First-principles data

## CaIn2SnN4 [I-42m]
r²SCAN results
enthalpy of formation: -0.3 eV per atom

## MgPd2Ag(100) surface [I4/mmm]
r²SCAN results
work function: 4.4 eV